First-principles data

hybrid DFT (HSE06) gives Na6Si2Se7 (space group C2/c, no. 15) a calculated electronic band gap of 3.32 eV.
DFT (r2SCAN) gives Zn4Ga4Sn (space group C2/m, no. 12) a first-neighbor distance r(Zn–Zn) of 2.56 Å, a first-neighbor distance r(Ga–Ga) of 2.58 Å and a closest Zn–Sn contact distance of 2.80 Å.
DFT (r2SCAN) gives CuMgScSe3 (space group P21/m, no. 11) a main component V_zz of the EFG tensor at Cu of 1.54 ×10²¹ V/m², an electric field gradient asymmetry η at the copper nucleus of 0.12, an unsigned quadrupole coupling constant (QCC) of Cu of 8.19 MHz, a Cu NQR frequency ν_NQR (highest line) of 4.10 MHz, a main component V_zz of the EFG tensor at Mg of 0.63 ×10²¹ V/m² and an electric field gradient asymmetry η at the magnesium nucleus of 0.80.
DFT (r2SCAN) gives Rb3TaO4 (space group Pnma, no. 62) a volume of 21.8 Å³/atom.
r2SCAN+rVV10 gives RbBaPS4 (space group Pnma, no. 62) a second-order elastic constant C44 of 14.6 GPa, a second-order elastic constant C55 of 14.6 GPa and a second-order elastic constant C66 of 7.0 GPa.
DFT (r2SCAN) gives WCrRhIr (space group Pmmm, no. 47) a heat of formation of -0.17 eV per atom.
DFT (r2SCAN) predicts that La3Rh7As4 (space group C2/m, no. 12) has a La 5d PDOS at E_F (states/eV/La atom) of 0.40, a La 4f PDOS at E_F (states/eV/La atom) of 0.080, a Rh 4d PDOS at E_F (states/eV/Rh atom) of 0.73, an As 4s PDOS at E_F (states/eV/As atom) of 0.018 and an As 4p PDOS at E_F (states/eV/As atom) of 0.42.
DFT (r2SCAN) gives YAgSe2 (space group P-3m1, no. 164) a slope of E_g versus pressure of -64.1 meV/GPa, a calculated band-gap deformation potential dE_g/d ln V of 3.91 eV, a calculated direct-gap volume deformation potential a_V of 3.88 eV and a K of 61.0 GPa.
DFT (r2SCAN) predicts that Fr2KGdF6 (space group P-1) has a main component V_zz of the EFG tensor at Fr of -1.69 ×10²¹ V/m², an electric field gradient asymmetry η at the francium nucleus of 0.02, a main component V_zz of the EFG tensor at K of 0.041 ×10²¹ V/m², an electric field gradient asymmetry η at the potassium nucleus of 0.23, an unsigned quadrupole coupling constant (QCC) of K of 0.060 MHz and a K NQR frequency ν_NQR (highest line) of 0.030 MHz.
DFT (r2SCAN) gives HfNiBC (space group P4/nmm, no. 129) a Re ε_r at 633 nm wavelength of -3.6 and an imaginary part of the relative permittivity at 633 nm of 16.
DFT (r2SCAN) predicts that Ra4YIr3O12 (space group R-3m, no. 166) has an average Bader volume of Ra of 25.6 Å³, an average Bader volume of Y of 11.8 Å³, an average Bader volume of Ir of 11.5 Å³ and an average Bader volume of O of 12.9 Å³.
DFT (r2SCAN) gives Ta3WB4 (space group Pm, no. 6) a lightness (L*) of 77, a CIELAB a* (+ red, − green) of 0.00, a b* coordinate in CIELAB colour space of 4 and a metric chroma C*_ab of 4.